DFT results

When SnCdSbAs (space group I212121) is calculated with r²SCAN+rVV10, the states at the Fermi level per eV per atom of its element (Cd 4d) is 0.00, the states at the Fermi level per eV per atom of its element (Sn 5s) is 0.00, the states at the Fermi level per eV per atom of its element (Sn 5p) is 0.00, the states at the Fermi level per eV per atom of its element (Sb 5s) is 0.00, the states at the Fermi level per eV per atom of its element (Sb 5p) is 0.004 and the states at the Fermi level per eV per atom of its element (As 4s) is 0.00. We ran r²SCAN+rVV10 on La5C2Br9 (space group Pnma) and found that its nearest neighbours (C–C) is 1.47 Å, its nearest neighbours (La–C) is 2.30 Å and its nearest neighbours (La–Br) is 2.93 Å.